r²SCAN predicts that W$_2$Mo$_3$Si$_3$ [Ibam] (face: (1 1 0)) has a surface energy of the most stable (110) termination of 2.06 J/m2 and a work function Φ of the (110) surface (lowest-energy termination) of 4.81 eV.
r²SCAN predicts that Ti$_2$WIn [P4/mmm] (face: (1 1 0)) has a surface energy of the most stable (110) termination of 1.52 J/m2 and a work function Φ of the (110) surface (lowest-energy termination) of 4.41 eV.